Simulation summary

At the DFT (r2SCAN) level, monoclinic Pt₂Co₂GeSi₃ in Pm (remark: doubtful: it includes the strain energy of another functional's geometry) shows an enthalpy of formation of -0.50 eV/atom.